Simulation summary

formula, symmetry, method, root-mean-square Fermi speed ⟨v_F²⟩^(1/2) [10⁵ m/s], plasma frequency along the a axis [eV], intraband plasma frequency for b-axis polarisation [eV], plasma frequency for light polarized along c [eV]
HfIr3, P6_3/mmc, r2SCAN, 4.29, 4.57, 4.57, 4.87
L21 Cu2HfAl, -, r2SCAN, 8.33, 5.90, 5.90, 5.90
Ti2FeCo5, P4/mmm, r2SCAN, 3.30, 4.36, 4.36, 2.66
PaCo2Si2, I4/mmm, r2SCAN, 3.43, 2.89, 2.89, 3.76
ZrMnAl, Cmcm, r2SCAN, 2.46, 2.67, 2.73, 2.52
Fe3CoAl4, P4/mmm, r2SCAN, 3.96, 2.79, 2.79, 2.65
TiMnAl, Imma, r2SCAN, 3.34, 4.24, 2.99, 4.04
Co4GaAl3, Im-3m, r2SCAN, 6.38, 4.25, 4.25, 4.25
Nb2FeAl3, P4_332, r2SCAN, 1.06, 1.02, 1.02, 1.02
NiSi, Pmmn, r2SCAN, 6.61, 4.92, 4.79, 5.40
B2 MnNi, Pm-3m, r2SCAN, 6.17, 6.35, 6.35, 6.35
Ti3Co4Cu, R-3m, r2SCAN, 3.36, 3.17, 3.17, 3.04
Zr3Ni6Si2, Im-3m, r2SCAN, 1.84, 2.28, 2.28, 2.28
HfCoSi, Pnma, r2SCAN, 2.12, 1.79, 1.83, 1.88
MnCo4Ga3, Pmmm, r2SCAN, 3.91, 3.94, 3.65, 2.32
Ru5Al7Si, I4mm, r2SCAN, 4.46, 3.08, 3.08, 1.01